## Ca2Nb3O8 (space group C2/m), neutral Ca vacancy, 26-atom cell
r2SCAN+rVV10 results
D(E) averaged from about 0.4 eV below to about 0.4 eV above EF: 0.066 states/eV per atom

## BaSr₃O₃ (barium strontium oxide) (space group R3m, no. 160)
N12 results
polycrystalline P-wave velocity: 3.868 km s⁻¹
S-wave velocity of the polycrystalline material: 1.833 km s⁻¹
Debye temperature derived from elastic moduli: 204.3 K

## Sn₃Se₂S₂ (space group P-1, no. 2)
PBEsol results
a-axis lattice constant: 3.896 Å
lattice parameter b: 6.742 Å
lattice parameter c: 7.779 Å
ρ_calc: 5.261 g/cm³
average nearest-neighbour interatomic distance: 2.718 Å
mean interatomic distance between selenium and its 5 nearest neighbouring atoms: 2.919 Å

## K₂B₂Se₇ (space group P-1, no. 2), neutral native Se interstitial, 44-atom host supercell
MGGAC results
calculated widest band gap in the vicinity of the Fermi level: 2.158 eV
calculated energy gap between occupied and unoccupied states: 2.158 eV

## zinc silicate phase II, Te at the Zn position, on 1 of 8 sublattice sites
PBEsol results
a-axis lattice constant: 7.251 Å
lattice parameter c: 6.369 Å
change in average atomic volume: 5.645 %

## SrMn₂Ge₂ (strontium manganese germanide) (space group Fmmm, no. 69)
PBEsol results
remark: doubtful: it relaxed to a cell whose proportions differ from the given one's by over 8%
magnetic moment: 0.84 μ_B/atom

## monoclinic CaGe₂O₅, Mg at the Ge position (4-fold site), 25% Mg-doped
AK13 results
total spin moment ms of the cell: 2 Bohr magnetons
max. atomic spin moment ms: 0.537 Bohr magnetons

## Na2TiTeO6 (space group R-3), (11-20) surface, 5.4 Å film
PBEsol results
calculated band gap: 2.29 eV

## Cd₃ZnHgSeTe₄ (space group Pm, no. 6)
Stillinger-Weber (force field) results
bulk modulus B: 46 GPa

## HfZrMoZn (space group P4mm)
r2SCAN-L results
D(E) averaged from about 0.2 eV below to about 0.2 eV above EF: 0.910 states/eV per atom
average electron speed at the Fermi level: 3.607 10⁵ m/s

## As₄O₂Se₃S (space group Cm, no. 8)
r2SCAN+D3(BJ) results
volume per atom: 20.3 Å³ per atom

## GaSiTe4 (space group I-4), Ge substituting for Ga, 1 in 8
PBEsol results
D(E) averaged from about 0.4 eV below to about 0.4 eV above EF: 0.522 states/eV per atom